{"compound": "Al₂ZnMg₆", "space_group": "P6̄2m, no. 189", "method": "r²SCAN", "interband ε2 (3 eV)": 6.4, "interband ε2 (5 eV)": 1.1}
{"compound": "Ga₃Zn₄PtCa₂", "space_group": "P4̄m2, no. 115", "method": "r²SCAN", "interband ε2 (0.5 eV)": 80, "interband ε2 (0.75 eV)": 58, "interband ε2 (1 eV)": 37, "interband ε2 (1.25 eV)": 25, "interband ε2 (1.5 eV)": 21, "interband ε2 (2 eV)": 16}
{"compound": "In₅PdMg", "space_group": "P4/mmm, no. 123", "method": "r²SCAN", "interband ε2 (0.5 eV)": 135, "interband ε2 (0.75 eV)": 92, "interband ε2 (1 eV)": 61, "interband ε2 (1.25 eV)": 40, "interband ε2 (1.5 eV)": 37, "interband ε2 (2 eV)": 20}
{"compound": "La2SbS", "space_group": "P-3m1", "method": "r2SCAN+rVV10", "interband ε2 (0.5 eV)": 20, "interband ε2 (0.75 eV)": 24, "interband ε2 (1 eV)": 8.8, "interband ε2 (1.25 eV)": 5.3, "interband ε2 (1.5 eV)": 5.3, "interband ε2 (2 eV)": 6.2}
{"compound": "Cu₃Sr₂Ge₅", "space_group": "Ibam, no. 72", "method": "r²SCAN", "interband ε2 (3 eV)": 14, "interband ε2 (5 eV)": 7.4}
{"compound": "AgPt₃Sr₂Ge₄", "space_group": "P4̄m2, no. 115", "method": "r²SCAN", "interband ε2 (3 eV)": 6.2, "interband ε2 (5 eV)": 6.7}
{"compound": "Pt₉Hf₂Sb", "space_group": "P4/mmm, no. 123", "method": "r²SCAN", "interband ε2 (0.5 eV)": 17, "interband ε2 (0.75 eV)": 19, "interband ε2 (1 eV)": 20, "interband ε2 (1.25 eV)": 31, "interband ε2 (1.5 eV)": 29, "interband ε2 (2 eV)": 30}
{"compound": "InAg₆Ba₂", "space_group": "P3̄m1, no. 164", "method": "r²SCAN", "interband ε2 (0.5 eV)": 63, "interband ε2 (0.75 eV)": 40, "interband ε2 (1 eV)": 32, "interband ε2 (1.25 eV)": 26, "interband ε2 (1.5 eV)": 21, "interband ε2 (2 eV)": 15}